orthorhombic MgSn2 in Fddd was studied in r2SCAN, where its shortest Mg–Sn bond length equals 3.12 Å.
Within r2SCAN, MnPd12Sb3 in P4/mmm is found to have a 3d-projected electron count per Mn site in the occupied bands of 5.4, a band center ε_3d − EF of occupied Mn states of -3.18 eV, a 4d-projected electron count per Pd site in the occupied bands of 9.4, a band center ε_4d − EF of occupied Pd states of -3.03 eV, a 5s-projected electron count per Sb site in the occupied bands of 1.6 and a band center ε_5s − EF of occupied Sb states of -10.09 eV.
tetragonal BiMnRhO6 in P4_2nm was studied in r²SCAN+U, where its magnitude of the Mn quadrupole coupling constant equals 17.3 MHz, its max. NQR freq. (Mn) equals 4.78 MHz, its principal EFG component Vzz at the Rh site equals 4.48 ×10²¹ V/m² and its EFG asymmetry parameter η at the Rh site equals 0.33.
monoclinic manganese(II) tetrafluoroborate in C2/m was studied in r²SCAN+U+rVV10, where its principal EFG component Vzz at the Mn site equals 4.65 ×10²¹ V/m², its EFG asymmetry parameter η at the Mn site equals 0.93, its magnitude of the Mn quadrupole coupling constant equals 37.1 MHz, its max. NQR freq. (Mn) equals 9.93 MHz, its principal EFG component Vzz at the B site equals -0.61 ×10²¹ V/m² and its EFG asymmetry parameter η at the B site equals 0.18.
hexagonal BaHfSe3 in P6_3/mmc was studied in r²SCAN+rVV10, where its ΔHf equals -1.88 eV/atom.
Within r²SCAN+rVV10, orthorhombic La2NiSe in Cmcm is found to have a 4p-projected electron count per Se site in the occupied bands of 4.4 and a band center ε_4p − EF of occupied Se states of -4.31 eV.
Within r2SCAN, tetragonal CaFeIrGe2 in I-4m2 is found to have a volume of 17.5 A^3/atom.
Within r2SCAN, cubic ScNbRh6 in Fm-3m is found to have an optical reflectivity R at 450 nm of 62 %, an optical reflectivity R at 550 nm of 66 %, an optical reflectivity R at 633 nm of 67 % and an optical reflectivity R at 650 nm of 67 %.
Within r2SCAN, tetragonal Au7ZnAl2 in I4/mmm is found to have a shortest Au–Al bond length of 2.59 Å, a shortest Au–Au bond length of 2.84 Å and a shortest Au–Zn bond length of 2.84 Å.
cubic In5GaCl8 in F-43m was studied in HSE06, where its calculated minimum direct band gap equals 3.75 eV and its bandgap calculated with spin–orbit coupling (SOC) equals 3.58 eV.
Y2Ru2In3 in C2/m was studied in r2SCAN, where its wavelength of the reflectance dip equals 580 nm and its reflectance at the dip equals 47 %.
Within HSE06, RhPdBi in P4/nmm is found to have a bandgap calculated with spin–orbit coupling (SOC) of 0.00 eV.